With r²SCAN, we obtain for monoclinic Ag7Cu3 (Cm, no. 8) a distance between nearest copper atoms of 2.51 Å, a Cu–Ag nearest-neighbor distance of 2.63 Å and a distance between nearest silver atoms of 2.83 Å. Calculations on C19H14N2 (P-1) with r2SCAN+rVV10 yield a C–H nearest-neighbor distance of 1.08 Å, a C–N nearest-neighbor distance of 1.16 Å and a distance between nearest carbon atoms of 1.38 Å. Calculations on rhombohedral SnHgF6 (R-3, no. 148) with r²SCAN yield a Sn–F nearest-neighbor distance of 1.98 Å and a Hg–F nearest-neighbor distance of 2.30 Å. With r²SCAN, we obtain for orthorhombic Pt5CaSi2 (Immm, no. 71) a Pt–Si nearest-neighbor distance of 2.33 Å and a Ca–Si nearest-neighbor distance of 3.16 Å. Calculations on monoclinic Bi2Ca4O (P21/m, no. 11) with r2SCAN+rVV10 yield a Ca–O nearest-neighbor distance of 2.15 Å and a Ca–Bi nearest-neighbor distance of 3.11 Å. Calculations on monoclinic PbKCsSe2 (C2/m, no. 12) with r2SCAN+rVV10 yield a Pb–Se nearest-neighbor distance of 2.69 Å, a K–Se nearest-neighbor distance of 3.13 Å and a Cs–Se nearest-neighbor distance of 3.56 Å. Calculations on orthorhombic Rh3NiCo2 (Cmmm, no. 65) with r²SCAN yield a Co–Rh nearest-neighbor distance of 2.58 Å and a Ni–Rh nearest-neighbor distance of 2.58 Å. With r2SCAN+rVV10, we obtain for C7H10O6 (P21) a H–O nearest-neighbor distance of 0.98 Å, a C–H nearest-neighbor distance of 1.09 Å and a C–O nearest-neighbor distance of 1.21 Å. Calculations on K3NaPu2O6 (C2/m) with r²SCAN yield a Pu–O nearest-neighbor distance of 2.25 Å, a Na–O nearest-neighbor distance of 2.49 Å and a K–O nearest-neighbor distance of 2.64 Å. With r²SCAN, we obtain for tetragonal Ga4ZnIr3Y2 (P-4m2, no. 115) an Ir–Ga nearest-neighbor distance of 2.49 Å, a Zn–Ga nearest-neighbor distance of 2.51 Å and an Y–Ir nearest-neighbor distance of 3.06 Å. Calculations on hexagonal Co12La2Si7 (P-6, no. 174) with r²SCAN yield a Co–Si nearest-neighbor distance of 2.17 Å, a La–Co nearest-neighbor distance of 3.01 Å and a La–Si nearest-neighbor distance of 3.03 Å. With r²SCAN, we obtain for monoclinic PdMnLi3O6 (C2, no. 5) a Mn–O nearest-neighbor distance of 1.88 Å, a Pd–O nearest-neighbor distance of 1.97 Å and a Li–O nearest-neighbor distance of 2.04 Å.